Compound & Space group & Case & Functional & Remark & Isotropic ¹¹¹Cd hyperfine coupling a [MHz] & Axial ¹¹¹Cd hyperfine coupling b (A∥ = a + 2b) [MHz] \\
\hline
wurtzite AlN & P6$_{3}$mc, no. 186 & $\mathrm{Cd_{Al}}$, charge 0, spin 1/2, about C3v symmetry, nucleus: Cd with 4 N at 2.12 to 2.26 Å, part of the defect, 2.26 Å from the atom with the most spin & PBEsol on HSE06 geometries & the isotropic part lacks core polarization & 133 & -49.3 \\
4H-SiC & - & $\mathrm{Cd_{Si}}$, 4H polytype, charge +1, spin 3/2, on the hexagonal site of Si, about C3v symmetry, nucleus: Cd with 4 C at 2.17 to 2.18 Å, part of the defect, 2.17 Å from the atom with the most spin & PBEsol on HSE06 geometries & the isotropic part lacks core polarization & 126 & 1.25 \\
rutile SnO$_{2}$ & P4$_{2}$/mnm, no. 136 & $\mathrm{Cd_{Sn}}$, charge -1, spin 1/2, about C2h symmetry, nucleus: Cd with 6 O at 2.15 to 2.23 Å, part of the defect, 2.15 Å from the atom with the most spin & HSE06 & the isotropic part lacks core polarization & 437 & -65.6 \\
beta-Ga$_{2}$O$_{3}$ & - & $\mathrm{Cd_{Ga}}$, charge 0, spin 1/2, on the Ga site with 6 O at a mean 2.00 Å, about C1 symmetry, nucleus: Cd with 6 O at 2.11 to 2.26 Å, part of the defect, 2.17 Å from the atom with the most spin & r2SCAN on HSE06 geometries & the isotropic part lacks core polarization & 330 & -55.3 \\
wurtzite GaN & P63mc & Cd on Ga's site next to F on N's site, charge 0, spin 1/2, about C1 symmetry, nucleus: Cd with 3 N at 2.15 to 2.18 Å and 1 F at 2.36 Å, part of the defect, 3.13 Å from the atom with the most spin & DD-PBE0 on HSE06 geometries & this charge is never the stable one; the isotropic part lacks core polarization & -599 & -35.2 \\